formula; space group; system; theory; remark; result
Pb3Sn2HgTe6; Pm, monoclinic; -; DFT (r2SCAN); doubtful: the cells may differ in a second way, such as a distortion that only some of them made, so their differences needn't come from the stated change; DOS within ~0.4 eV of E_F 0.153 states/eV per atom
HfSi2; C2/c, monoclinic; Zn incorporated on the Hf sublattice, substitution level 1/10; DFT (r2SCAN); -; DOS within ~0.4 eV of E_F 0.212 states/eV per atom
MgSc3Au2; P4/mmm, tetragonal; -; r2SCAN+SOC; -; DOS within ~0.2 eV of E_F 0.758 states/eV per atom
Fr2MgF4(100) surface; I4/mmm, tetragonal; film thickness 4.2 Å; HISS; doubtful: it includes the strain energy of another functional's geometry; specific surface energy 0.27 J m-2
Ti4VFe5; P4/mmm; -; DFT (r2SCAN); doubtful; "lattice parameter along the a axis 2.992 angstrom; cell parameter along the c axis 14.91 angstrom; ρ 6.488 g/cm3; mean nearest-neighbor separation 2.570 angstrom; smallest interatomic separation 2.545 angstrom"
CdAlCl4; P-1, triclinic; -; r2SCAN+D3(BJ); -; volume 26.7 Å3/atom
Pt2Sn3; R-3c; (10-11) surface, 8.3 Å film; DFT (r2SCAN); -; work function Φ 4.42 eV
YAl3O6; -; (100) surface slab, around 10 Å in thickness, indices relative to the ordered structure's axes, outermost Al exchanged for Lu; hybrid DFT (HSE06); -; computed band gap 1.35 eV
RuRh4Ni; Pm, monoclinic; -; DFT (PBEsol); -; volume 13.1 Å3/atom
BaCaCdPAs; Cmc21; (100) surface, 4.4 Å film; DFT (PBEsol); -; ionization potential 2.56 eV
KRbSn2S3; R-3m, rhombohedral; -; MACE-MPA-0 (machine-learned potential); -; volume 36.8 Å3/atom
Zr3O; P6322, hexagonal; -; DFT (PBEsol); -; formation energy from the elements -1.47 eV/atom
Nb2MoNi; P4/mmm, tetragonal; Ti incorporated on the Nb sublattice, substitution level 1/16; SevenNet-l3i5 (machine-learned potential); doubtful: the result may have an error that comes from the set-up or the analysis; substitutional energy -0.59 eV
TaSnPt2Se8; Pm, monoclinic; -; HSE06+D3(BJ); -; computed band gap 0.00 eV
La4As2TeS(110) surface; Imma, orthorhombic; film thickness 15.3 Å; DFT (PBEsol); -; specific surface energy 0.59 J m-2
TlFeSe2; C2/m, monoclinic; -; PBEsol+DMFT; not the ground state; "largest local d moment surviving at long times in the paramagnet 1.067 μ_B; largest instantaneous d-electron local moment 2.095 μ_B; mass enhancement m*/m 2.058"
Ag8Ge(100) surface; I4/mmm, tetragonal; film thickness 12.9 Å; DFT (PBEsol); -; DOS within ~0.2 eV of E_F 0.278 states/eV per atom
Cs2Pb2IBr5; Cm; -; PET-OMAD-S (machine-learned potential); -; volume 38.5 Å3/atom
BaMgF4(010) surface; Cmcm, orthorhombic; film thickness 21.6 Å; HISS+SOC; -; electron affinity 0.82 eV
ordered Sn0.2Ge0.6Si0.2; Cm, monoclinic; neutral vacancy on the Ge sublattice (next to 3 Si and 1 Sn), relative to the pure elements, supercell of 30 atoms; DFT (PBEsol); doubtful: it relaxed to a cell whose proportions differ from the given one's by over 8%; defect formation energy 1.27 eV
Pt3Ni; Pmmm; (110) surface, 6.6 Å film; r2SCAN+rVV10; doubtful: it includes the strain energy of another functional's geometry; specific surface energy 2.09 J m-2
Ta4Mo(001) surface; I4/mmm, tetragonal; film thickness 8.2 Å; r2SCAN+SOC; doubtful: it includes the strain energy of another functional's geometry; specific surface energy 3.06 J m-2
Sr2Mg5In3; P-4m2, tetragonal; neutral antisite In on the Mg sublattice (site 4 of 4), relative to the pure elements, supercell of 30 atoms; DFT (PBEsol); -; defect formation energy -0.74 eV
ordered In0.5Al0.5S(010) surface; Ima2, orthorhombic; film thickness 4.5 Å; DFT (r2SCAN); -; ionization potential 5.59 eV
Ta2CuAl5; P4/mmm, tetragonal; neutral antisite Cu on the Ta sublattice (next to 8 Al and 4 Cu), relative to the pure elements, supercell of 32 atoms; hybrid DFT (HSE06); doubtful: it includes the strain energy of another functional's geometry; defect formation energy 0.24 eV
RhTaO4; P2/c; (001) surface, 5.1 Å film; DFT (r2SCAN); -; specific surface energy 1.66 J m-2
CoC4N2H4Cl2; -; P incorporated on the C sublattice in a sheet, substitution level 1/8; DFT (r2SCAN); doubtful: the run may have ended in a false, metastable or unconverged electronic or spin state; electron affinity 4.55 eV
SrCa5S6; C2/m, monoclinic; Sb incorporated on the S sublattice (site 1 of 2), substitution level 1/18; hybrid DFT (HSE06); -; "computed largest energy gap near the Fermi level 1.320 eV; computed electronic gap between occupied and empty levels 0.706 eV; M_tot per cell 1 μ_B; largest on-site spin moment 0.474 μ_B"
BaAg2Sb2(110) surface; P4/nmm, tetragonal; film thickness 9.5 Å; SevenNet-0 (machine-learned potential); -; specific surface energy 0.34 J m-2
Ir3Rh15Al16Ga2; P1, triclinic; middle dopant pair; DFT (r2SCAN); -; minimum distance between the two gallium atoms 4.213 angstrom
Mg4Sn3Ge3O16; P3m1, trigonal; neutral vacancy on the O sublattice (next to 3 Ge and 1 Mg), calculated in a cell of 26 atoms; DD-r2SCANH; -; "computed largest energy gap near the Fermi level 4.524 eV; computed electronic gap between occupied and empty levels 4.524 eV"
RuB; P63/mmc, hexagonal; -; SevenNet-l3i5 (machine-learned potential); -; formation energy from the elements -0.21 eV/atom